Relaxed structures from a DFT study of Zr at the coincidence interface of Mo(110) with N-terminated TiN(111)

They can include metastable forms and reference structures, such as a clean host or a free molecule. Learned potentials proposed many of the starting structures, and made any amorphous part.

A slab (Mo82N52Ti39Zr), relaxed in r2SCAN with the first 40 atoms held:
174
Lattice="7.2762 2.5725 0 -1.819 12.8626 0 0 0 32.88" pbc="T T F"
Ti 1.447 0.794 12.41
Ti 2.827 3.326 12.444
Ti 5.783 3.336 12.438
Ti 1.125 11.125 12.406
Ti 4.052 11.103 12.439
Ti 2.544 13.684 12.387
Ti 5.472 13.695 12.376
Ti -0.108 3.313 12.483
Ti 4.223 5.902 12.506
Ti -0.28 8.522 12.495
Ti 5.615 8.504 12.55
Ti 1.272 5.947 12.568
Ti 2.655 8.497 12.605
N 1.364 2.379 13.618
N 4.292 2.438 13.577
N 1.12 12.862 13.637
N 5.439 15.36 13.578
N 2.763 4.922 13.72
N 5.657 4.893 13.733
N -0.326 10.363 13.742
N 4.077 12.933 13.737
N -0.099 4.889 13.768
N 4.308 7.502 13.803
N 2.532 10.395 13.789
N 5.403 10.395 13.829
N 1.118 7.726 13.937
Mo 1.327 3.854 15.044
Mo 4.039 3.883 15.068
Mo 5.771 6.43 15.09
Mo 2.882 6.502 15.072
Mo 1.113 11.383 15.127
Mo 5.624 13.909 15.115
Mo 2.06 1.147 15.241
Mo 6.667 3.719 15.226
Mo -0.511 8.806 15.199
Mo 3.935 11.397 15.161
Mo 2.918 13.994 15.183
Mo 0.17 6.25 15.302
Mo 4.79 8.903 15.285
Mo 2.164 9.014 15.379
N 1.363 2.516 6.519
N 4.303 2.508 6.507
N 5.698 5.094 6.538
N -0.302 10.194 6.533
N 1.09 12.778 6.503
N 4.032 12.771 6.515
N 5.425 15.36 6.5
N -0.176 5.085 6.577
N 2.761 5.092 6.558
N 1.231 7.635 6.587
N 4.165 7.645 6.587
N 2.636 10.193 6.555
N 5.572 10.198 6.574
Ti -0.104 1.63 7.283
Ti 2.834 1.625 7.273
Ti 1.299 4.21 7.331
Ti 4.235 4.208 7.304
Ti -0.384 11.911 7.28
Ti 2.557 11.912 7.297
Ti 5.499 11.915 7.321
Ti 3.953 14.485 7.274
Ti -0.235 6.782 7.384
Ti 2.702 6.784 7.379
Ti 5.639 6.786 7.36
Ti 1.163 9.346 7.35
Ti 4.104 9.35 7.372
N 1.432 0.797 8.807
N 2.82 3.378 8.849
N 5.766 3.375 8.823
N 1.159 11.055 8.845
N 2.554 13.647 8.806
N 5.497 13.635 8.82
N -0.118 3.372 8.876
N 1.287 5.933 8.917
N 4.218 5.938 8.901
N -0.246 8.485 8.899
N 2.691 8.491 8.92
N 5.625 8.498 8.921
N 4.093 11.053 8.874
Ti 1.372 2.464 9.946
Ti 5.439 15.339 9.949
Ti 4.321 2.474 9.951
Ti 5.705 5.049 9.968
Ti 2.761 5.055 10.002
Ti -0.304 10.202 9.985
Ti 2.642 10.196 10.018
Ti 5.59 10.205 10.049
Ti 1.105 12.769 9.953
Ti 4.034 12.773 9.965
Ti -0.167 5.066 10.059
Ti 1.248 7.635 10.095
Ti 4.176 7.643 10.088
N -0.066 1.634 11.196
N 2.874 1.64 11.173
N 4.272 4.204 11.227
N -0.345 11.934 11.176
N 2.589 11.936 11.207
N 5.526 11.935 11.243
N 3.993 14.505 11.169
N 1.329 4.204 11.272
N -0.211 6.778 11.333
N 2.729 6.773 11.337
N 5.67 6.769 11.3
N 1.194 9.359 11.295
N 4.12 9.353 11.329
Mo 2.98 2.51 17.337
Mo 5.727 2.489 17.337
Mo 0.257 2.514 17.375
Mo 2.098 5.078 17.389
Mo 4.807 5.094 17.383
Mo -0.623 12.753 17.372
Mo 2.093 12.759 17.404
Mo 4.816 12.757 17.418
Mo -0.648 5.049 17.471
Mo 1.177 7.624 17.501
Mo 3.908 7.618 17.484
Mo 0.253 10.205 17.451
Mo 2.998 10.224 17.518
Mo 5.721 10.212 17.493
Mo 2.082 1.213 19.614
Mo 1.195 3.775 19.641
Mo 3.92 3.781 19.62
Mo 6.64 3.782 19.613
Mo -1.577 11.497 19.646
Mo 2.978 14.072 19.631
Mo 0.274 6.337 19.694
Mo 3.006 6.339 19.673
Mo 5.735 6.342 19.66
Mo -0.655 8.913 19.687
Mo 2.076 8.913 19.7
Mo 4.816 8.909 19.706
Mo 1.148 11.493 19.667
Mo 3.889 11.493 19.678
Mo -0.658 12.787 21.847
Mo 2.066 12.786 21.843
Mo 0.263 2.499 21.856
Mo 2.987 2.501 21.854
Mo 5.717 2.497 21.854
Mo -0.63 5.055 21.909
Mo 2.1 5.055 21.9
Mo 4.825 5.059 21.879
Mo 1.18 7.633 21.921
Mo 3.907 7.636 21.919
Mo 0.262 10.211 21.888
Mo 2.994 10.199 21.898
Mo 5.731 10.207 21.913
Mo 4.798 12.787 21.862
Mo 2.11 1.221 24.016
Mo 3.961 3.766 24.137
Mo 6.675 3.78 24.079
Mo -0.706 8.916 24.131
Mo -1.559 11.5 24.114
Mo 1.116 11.504 24.088
Mo 3.858 11.498 24.076
Mo 3.012 14.061 24.056
Mo 1.217 3.767 24.158
Mo 0.269 6.336 24.166
Mo 3.007 6.343 24.16
Mo 5.743 6.345 24.156
Mo 2.027 8.948 24.205
Mo 4.798 8.907 24.169
Mo 0.31 2.419 26.193
Mo 3.236 2.41 26.19
Mo 4.844 5.035 26.238
Mo 5.687 10.213 26.212
Mo 2.939 10.316 26.192
Mo 6.339 2.368 26.272
Mo -0.632 5.016 26.278
Mo 2.103 5.047 26.264
Mo 1.182 7.581 26.268
Mo 3.913 7.633 26.272
Mo 0.6 12.876 26.273
Mo 3.767 12.95 26.321
Zr -0.205 10.302 26.57

A slab (Mo83N52Ti39), relaxed in r2SCAN with the first 40 atoms held:
174
Lattice="7.2762 2.5725 0 -1.819 12.8626 0 0 0 32.88" pbc="T T F"
Ti 1.447 0.794 12.41
Ti 2.827 3.326 12.444
Ti 5.783 3.336 12.438
Ti 1.125 11.125 12.406
Ti 4.052 11.103 12.439
Ti 2.544 13.684 12.387
Ti 5.472 13.695 12.376
Ti -0.108 3.313 12.483
Ti 4.223 5.902 12.506
Ti -0.28 8.522 12.495
Ti 5.615 8.504 12.55
Ti 1.272 5.947 12.568
Ti 2.655 8.497 12.605
N 1.364 2.379 13.618
N 4.292 2.438 13.577
N 1.12 12.862 13.637
N 5.439 15.36 13.578
N 2.763 4.922 13.72
N 5.657 4.893 13.733
N -0.326 10.363 13.742
N 4.077 12.933 13.737
N -0.099 4.889 13.768
N 4.308 7.502 13.803
N 2.532 10.395 13.789
N 5.403 10.395 13.829
N 1.118 7.726 13.937
Mo 1.327 3.854 15.044
Mo 4.039 3.883 15.068
Mo 5.771 6.43 15.09
Mo 2.882 6.502 15.072
Mo 1.113 11.383 15.127
Mo 5.624 13.909 15.115
Mo 2.06 1.147 15.241
Mo 6.667 3.719 15.226
Mo -0.511 8.806 15.199
Mo 3.935 11.397 15.161
Mo 2.918 13.994 15.183
Mo 0.17 6.25 15.302
Mo 4.79 8.903 15.285
Mo 2.164 9.014 15.379
N 1.363 2.516 6.519
N 4.303 2.508 6.507
N 5.699 5.094 6.538
N -0.303 10.194 6.533
N 1.09 12.778 6.503
N 4.032 12.771 6.515
N 5.425 15.36 6.5
N -0.176 5.085 6.577
N 2.76 5.092 6.558
N 1.231 7.635 6.587
N 4.165 7.645 6.587
N 2.636 10.193 6.556
N 5.572 10.198 6.574
Ti -0.104 1.63 7.283
Ti 2.834 1.625 7.273
Ti 1.299 4.21 7.331
Ti 4.235 4.208 7.304
Ti -0.384 11.911 7.28
Ti 2.557 11.912 7.297
Ti 5.499 11.915 7.321
Ti 3.953 14.485 7.274
Ti -0.235 6.782 7.385
Ti 2.702 6.784 7.379
Ti 5.639 6.787 7.36
Ti 1.163 9.346 7.35
Ti 4.104 9.349 7.372
N 1.432 0.797 8.807
N 2.82 3.378 8.849
N 5.766 3.375 8.823
N 1.159 11.055 8.845
N 2.554 13.647 8.806
N 5.497 13.635 8.82
N -0.118 3.372 8.877
N 1.287 5.933 8.917
N 4.218 5.938 8.902
N -0.246 8.485 8.899
N 2.691 8.491 8.92
N 5.624 8.498 8.921
N 4.093 11.053 8.874
Ti 1.372 2.464 9.946
Ti 5.439 15.339 9.95
Ti 4.321 2.475 9.951
Ti 5.705 5.049 9.968
Ti 2.761 5.055 10.002
Ti -0.304 10.201 9.984
Ti 2.642 10.196 10.018
Ti 5.59 10.205 10.05
Ti 1.106 12.769 9.954
Ti 4.034 12.773 9.964
Ti -0.167 5.067 10.06
Ti 1.248 7.634 10.095
Ti 4.177 7.643 10.088
N -0.066 1.634 11.196
N 2.874 1.64 11.173
N 4.273 4.204 11.227
N -0.345 11.934 11.176
N 2.589 11.936 11.207
N 5.526 11.935 11.243
N 3.993 14.505 11.169
N 1.329 4.204 11.272
N -0.211 6.778 11.333
N 2.729 6.773 11.337
N 5.67 6.769 11.3
N 1.194 9.359 11.295
N 4.12 9.353 11.329
Mo 2.978 2.511 17.34
Mo 5.726 2.491 17.338
Mo 0.257 2.515 17.375
Mo 2.099 5.076 17.389
Mo 4.807 5.093 17.385
Mo 0.253 10.204 17.449
Mo -0.625 12.756 17.373
Mo 2.092 12.76 17.401
Mo 4.815 12.758 17.416
Mo -0.648 5.048 17.473
Mo 1.178 7.622 17.501
Mo 3.908 7.616 17.483
Mo 3 10.224 17.517
Mo 5.722 10.21 17.491
Mo 2.081 1.215 19.615
Mo 1.192 3.774 19.648
Mo 3.917 3.782 19.626
Mo 6.637 3.783 19.618
Mo -1.579 11.5 19.644
Mo 2.975 14.073 19.631
Mo 0.278 6.33 19.691
Mo 3.007 6.336 19.678
Mo 5.735 6.34 19.663
Mo -0.655 8.912 19.68
Mo 2.077 8.91 19.696
Mo 4.818 8.906 19.706
Mo 1.147 11.497 19.661
Mo 3.886 11.493 19.669
Mo -0.656 12.794 21.848
Mo 2.074 12.794 21.837
Mo 0.267 2.498 21.868
Mo 2.985 2.503 21.863
Mo 5.714 2.5 21.859
Mo -0.635 5.053 21.916
Mo 2.098 5.053 21.912
Mo 4.82 5.055 21.898
Mo 1.177 7.628 21.919
Mo 3.905 7.628 21.923
Mo 0.259 10.214 21.873
Mo 2.993 10.201 21.884
Mo 5.725 10.194 21.89
Mo 4.803 12.785 21.852
Mo 2.115 1.211 24.05
Mo 3.02 14.065 24.045
Mo 6.674 3.775 24.099
Mo -0.69 8.923 24.105
Mo -1.56 11.495 24.101
Mo 1.136 11.507 24.068
Mo 3.862 11.493 24.058
Mo 1.204 3.769 24.169
Mo 3.955 3.753 24.171
Mo 0.258 6.342 24.182
Mo 2.997 6.343 24.177
Mo 5.736 6.348 24.179
Mo 2.028 8.942 24.178
Mo 4.785 8.924 24.175
Mo 0.309 2.416 26.213
Mo 3.11 2.366 26.182
Mo 6.244 2.396 26.234
Mo 2.852 10.324 26.19
Mo 5.677 10.282 26.212
Mo 2.102 5.032 26.271
Mo 4.841 5.038 26.25
Mo -0.64 5.062 26.284
Mo 1.154 7.656 26.252
Mo 3.891 7.658 26.268
Mo -0.323 10.302 26.257
Mo 0.384 12.655 26.282
Mo 3.719 12.88 26.278

A slab (Mo82N52Ti39Zr), relaxed in r2SCAN with the first 40 atoms held:
174
Lattice="7.2762 2.5725 0 -1.819 12.8626 0 0 0 32.88" pbc="T T F"
Ti 1.447 0.794 12.41
Ti 2.827 3.326 12.444
Ti 5.783 3.336 12.438
Ti 1.125 11.125 12.406
Ti 4.052 11.103 12.439
Ti 2.544 13.684 12.387
Ti 5.472 13.695 12.376
Ti -0.108 3.313 12.483
Ti 4.223 5.902 12.506
Ti -0.28 8.522 12.495
Ti 5.615 8.504 12.55
Ti 1.272 5.947 12.568
Ti 2.655 8.497 12.605
N 1.364 2.379 13.618
N 4.292 2.438 13.577
N 1.12 12.862 13.637
N 5.439 15.36 13.578
N 2.763 4.922 13.72
N 5.657 4.893 13.733
N -0.326 10.363 13.742
N 4.077 12.933 13.737
N -0.099 4.889 13.768
N 4.308 7.502 13.803
N 2.532 10.395 13.789
N 5.403 10.395 13.829
N 1.118 7.726 13.937
Mo 1.327 3.854 15.044
Mo 4.039 3.883 15.068
Mo 5.771 6.43 15.09
Mo 2.882 6.502 15.072
Mo 1.113 11.383 15.127
Mo 5.624 13.909 15.115
Mo 2.06 1.147 15.241
Mo 6.667 3.719 15.226
Mo -0.511 8.806 15.199
Mo 3.935 11.397 15.161
Mo 2.918 13.994 15.183
Mo 0.17 6.25 15.302
Mo 4.79 8.903 15.285
Mo 2.164 9.014 15.379
N 1.363 2.516 6.519
N 4.303 2.508 6.506
N 5.698 5.094 6.538
N -0.303 10.194 6.532
N 1.09 12.778 6.503
N 4.032 12.771 6.515
N 5.425 15.36 6.5
N -0.176 5.085 6.577
N 2.76 5.092 6.558
N 1.231 7.635 6.587
N 4.165 7.645 6.587
N 2.636 10.193 6.555
N 5.572 10.198 6.574
Ti -0.105 1.63 7.282
Ti 2.834 1.625 7.273
Ti 1.299 4.21 7.33
Ti 4.235 4.208 7.303
Ti 1.163 9.346 7.35
Ti -0.384 11.911 7.28
Ti 2.557 11.912 7.297
Ti 5.498 11.915 7.321
Ti 3.953 14.485 7.273
Ti -0.235 6.782 7.384
Ti 2.702 6.784 7.378
Ti 5.639 6.787 7.359
Ti 4.104 9.35 7.372
N 1.431 0.797 8.807
N 2.82 3.378 8.849
N 5.766 3.375 8.822
N 1.159 11.055 8.845
N 2.554 13.647 8.806
N 5.497 13.635 8.82
N -0.118 3.372 8.877
N 1.287 5.933 8.917
N 4.218 5.938 8.901
N -0.246 8.485 8.898
N 2.691 8.492 8.92
N 5.625 8.498 8.921
N 4.093 11.053 8.873
Ti 1.372 2.464 9.946
Ti 5.439 15.339 9.949
Ti 4.321 2.475 9.951
Ti 5.705 5.049 9.968
Ti 2.76 5.056 10.002
Ti -0.303 10.201 9.984
Ti 2.642 10.196 10.017
Ti 5.59 10.205 10.049
Ti 1.105 12.769 9.954
Ti 4.034 12.773 9.965
Ti -0.167 5.067 10.06
Ti 1.248 7.635 10.095
Ti 4.176 7.643 10.089
N -0.066 1.634 11.196
N 2.874 1.641 11.173
N 4.273 4.204 11.227
N -0.345 11.935 11.176
N 2.589 11.936 11.207
N 5.526 11.935 11.243
N 3.993 14.505 11.169
N 1.328 4.203 11.272
N -0.212 6.778 11.333
N 2.728 6.773 11.337
N 5.67 6.769 11.3
N 1.194 9.359 11.294
N 4.12 9.353 11.329
Mo 2.982 2.508 17.335
Mo 5.729 2.49 17.341
Mo 0.258 2.514 17.376
Mo 2.099 5.076 17.389
Mo 4.807 5.093 17.383
Mo -0.624 12.756 17.37
Mo 2.095 12.762 17.407
Mo 4.815 12.762 17.413
Mo -0.646 5.05 17.468
Mo 1.179 7.622 17.492
Mo 3.91 7.619 17.486
Mo 0.256 10.206 17.454
Mo 3.001 10.227 17.518
Mo 5.721 10.214 17.492
Mo 2.083 1.209 19.622
Mo 1.199 3.772 19.633
Mo 3.921 3.781 19.627
Mo 6.639 3.779 19.614
Mo -1.578 11.501 19.648
Mo 2.978 14.071 19.64
Mo 0.275 6.339 19.694
Mo 3.009 6.343 19.67
Mo 5.738 6.341 19.66
Mo -0.655 8.918 19.671
Mo 2.083 8.918 19.698
Mo 4.818 8.912 19.703
Mo 1.149 11.5 19.657
Mo 3.886 11.498 19.68
Mo -0.651 12.79 21.848
Mo 0.264 2.494 21.86
Mo 2.983 2.494 21.868
Mo 5.71 2.485 21.873
Mo -0.633 5.056 21.895
Mo 2.098 5.056 21.897
Mo 4.818 5.059 21.866
Mo 1.181 7.632 21.9
Mo 3.911 7.631 21.91
Mo 0.268 10.213 21.881
Mo 2.994 10.209 21.888
Mo 5.721 10.212 21.913
Mo 2.088 12.806 21.872
Mo 4.819 12.789 21.877
Mo 6.654 3.787 24.028
Mo 1.151 11.495 24.038
Mo 2.105 1.19 24.085
Mo 1.193 3.765 24.101
Mo 3.945 3.76 24.115
Mo 0.271 6.349 24.138
Mo 3 6.338 24.14
Mo -0.657 8.935 24.106
Mo 4.817 8.93 24.144
Mo -1.572 11.527 24.103
Mo 3.863 11.52 24.121
Mo 2.996 14.072 24.13
Mo 5.73 6.351 24.182
Mo 2.086 8.922 24.188
Mo 0.369 2.414 26.247
Mo 3.063 2.568 26.191
Mo 4.944 4.91 26.188
Mo 2.1 5.048 26.218
Mo 5.714 10.221 26.219
Mo 2.865 10.363 26.191
Mo 4.747 12.692 26.203
Mo -0.548 5.03 26.269
Mo 1.091 7.667 26.267
Mo 0.159 10.28 26.253
Mo 0.6 12.767 26.393
Mo 5.364 15.367 26.398
Zr 3.91 7.634 26.587
